Within DFT-HSE06, ZnAg2SiTe4 in I-42m is found to have a computed minimum vertical band gap of 0.931 eV.